Compound & Functional & Remark & n-type Schottky barrier [eV] & p-type Schottky barrier [eV] \\
\hline
hexagonal BeO(10-10) contacted by rock-salt NdTe(100) & r²SCAN+rVV10 with HSE06 band edges & this method failed a lab check: a barrier's change between two metals on one substrate; 4f levels left out & 3.76 & 5.83 \\